| crystal | method | density [g/cm³] | energy above competing phases [meV/atom] | cohesive energy [eV/atom] | states at Fermi level [per eV per atom] | lab value |
|---|---|---|---|---|---|---|
| rock-salt YAs | r2SCAN+rVV10 | 5.56 | -294 | 5.53 | 0.08 | density 5.59 g/cm³ (298 K), cohesive energy 1043 kJ/mol (heats of formation) |